Calculated properties

Task: estimate the GGA-PBEsol result for the (010) surface of Ga2Al2AsSb3 (space group Cm) (8.5 Å film).
Answer: electron affinity (EA) 4.14 eV

Q: What does r²SCAN give for Mo at the Nb position (Mo_Nb) in NbIr (space group P4/mmm) (1 in 16)?
A: The substitutional energy is 0.25 eV.

Task: estimate the HSE result for CaCoGa4 (space group Pmma).
Answer: near-Fermi-level density of states (DOS, window half-width ≈ 0.4 eV) 0.237 states/eV per atom

Q: What does HISS give for MnRh2Ga (110) (space group Fm-3m) (4.2 Å film)?
A: The calculated band gap is 0.00 eV.

Task: estimate the r²SCAN result for LiPoO2Br (010) (space group P2_1/m) (6.1 Å film).
Answer: valence band maximum below the vacuum level 6.34 eV

Task: estimate the MS-PBEl result for ordered ScTiSi0.75Ge0.25 (space group I4mm).
Answer: near-Fermi-level density of states (DOS, window half-width ≈ 0.4 eV) 0.818 states/eV per atom

Task: estimate the GGA-PBEsol result for Fe substituting for Sn in Ti2Sn (space group P63/mmc) (1 in 12).
Answer: substitutional energy 0.77 eV

Q: What does rVV10 give for a sheet of Sr2ZnO2I2 (space group I4/mmm) (2 layers)?
A: The cleavage energy E_cl is 0.33 J m⁻².

Task: estimate the N12 result for Cd at the Ga position (Cd_Ga) in Ta5GaSi2 (space group Fmmm) (1 in 4).
Answer: near-Fermi-level density of states (DOS, window half-width ≈ 0.4 eV) 0.325 states/eV per atom

Task: estimate the HSEsol result for MgHgZnTe3 (010) (space group Cm) (4.5 Å film) (remark: doubtful: it includes the strain energy of another functional's geometry).
Answer: surface energy γ 0.24 J m⁻²

Q: What does r²SCAN+rVV10 give for Ru substituting for S (site 2 of 3) in HfS3 (space group P21/m) (4.17% Ru)?
A: The calculated widest band gap in the vicinity of the Fermi level is 0.830 eV and the calculated highest occupied to lowest unoccupied eigenvalue gap is 0.830 eV.
In the lab, undoped HfS3 (ZrSe3 type, P21/m) shows an optical gap of 1.95 eV (diffuse reflectance spectroscopy).

Task: estimate the HSE result for Cl at the Br position (Cl_Br) (5-fold site) in Na2FeBr4 (space group Cmmm) (25% Cl).
Answer: unit cell dimension a 8.328 Å, mean distance between the dopant and its 5 nearest neighbours 2.773 Å and change in average atomic volume -4.951 %

Task: estimate the r²SCAN+D3(BJ) result for neutral antisite Sn on the Ti sublattice (Sn_Ti) in HfTiSnS6 (space group P3m1) (36-atom cell, from the pure elements).
Answer: defect formation enthalpy ΔH_f 3.24 eV

Task: estimate the GGA-PBEsol result for Ag5Zn2Ga4 (space group P-1).
Answer: near-Fermi-level density of states (DOS, window half-width ≈ 0.4 eV) 0.265 states/eV per atom

Q: What does rVV10 give for Na at the Se position (Na_Se) in beta-gallium(II) selenide (space group P6_3/mmc) (1 in 16) (remark: doubtful)?
A: The substitutional energy is 1.61 eV.

Task: estimate the GGA-PBEsol result for a slab model of the (100) surface of V5GaAl2 (about 9 Å thick ({110} on the underlying tetragonal axes)).
Answer: unit cell dimension a 3.659 Å, lattice parameter b 16.20 Å, average distance from each atom to its closest neighbor 2.543 Å and thickness between the outermost atoms 7.644 Å

Q: What does vdW-DF-C09 give for CoPd3Se6 (space group R-3)?
A: The near-Fermi-level density of states (DOS, window half-width ≈ 0.4 eV) is 0.610 states/eV per atom.

Task: estimate the r²SCAN+rVV10 result for P at the N position (P_N) in Hf3Zr2C4N (space group R-3m) (1 in 4).
Answer: substitutional energy 2.89 eV

Q: What does r²SCAN give for ZrGaSe (100) (space group P4/nmm) (3.7 Å film)?
A: The surface energy γ is 0.79 J m⁻².

Q: What does HISS give for Sb at the Nb position (Sb_Nb) in A15 Nb3Si (1 in 24)?
A: The near-Fermi-level density of states (DOS, window half-width ≈ 0.4 eV) is 0.564 states/eV per atom.

Task: estimate the LDA result for AgCu3In (space group P-1).
Answer: near-Fermi-level density of states (DOS, window half-width ≈ 0.2 eV) 0.276 states/eV per atom

Task: estimate the SevenNet-0 (machine-learned potential) result for In at the Sn position (In_Sn) (next to 3 Ge and 1 Sn) in Sn3Ge5Si4 (space group Cm) (1 in 9).
Answer: substitutional energy 0.20 eV

Q: What does MACE-MPA-0 (machine-learned potential) give for a neutral Ga monovacancy (V_Ga) (site 2 of 3) in Ba2PtZn3Ga4 (space group P-4m2) (30-atom cell, from the pure elements)?
A: The defect formation enthalpy ΔH_f is 0.95 eV.

Q: What does GGA-PBEsol give for Ga5Sb2AsSe3 (space group Pmm2) (remark: doubtful: the gap is so narrow that the bands may be inverted)?
A: The harmonic average of the effective mass of holes over crystal directions is 0.217 m_0.